With r2SCAN+D4, we obtain for Bi2Se2S (P2/m) (remark: doubtful: it includes the strain energy of another functional's geometry) an alloy formation enthalpy from the R-3m parent compounds Bi2S3 and Bi2Se3 of 9.995 meV atom⁻¹.